When hafnium oxysulfate (No. 63) is calculated with r2SCAN+D4, the volumetric mass density is 4.30 g/cm^3.

When SrCd$_2$Ge$_2$ (No. 139) is calculated with r2SCAN+rVV10, the volumetric mass density is 6.46 g/cm^3, the decomposition energy ΔE$_d$ (compound minus competing phases) is 13 meV/atom, the E$_{coh}$ is 2.91 eV/atom and the density of states at the Fermi energy is 0.42 per eV per atom. Measurements on SrCd2Ge2 (I4/mmm) find a density of 6.28 g/cm³ (ThCr2Si2 type, X-ray density, X-ray diffraction).

We ran r2SCAN+rVV10 on Ba3Pb2Cl10 (Pnma) and found that its volumetric mass density is 4.72 g/cm^3, its decomposition energy ΔE$_d$ (compound minus competing phases) is 7 meV/atom and its E$_{coh}$ is 4.13 eV/atom.

We ran r2SCAN meta-GGA on NbO2F (Cc) and found that its volumetric mass density is 4.03 g/cm^3 and its E$_{coh}$ is 6.31 eV/atom. Experiment gives NbO2F (cubic, Pm-3m) a density of 4 g/cm³ (298 K).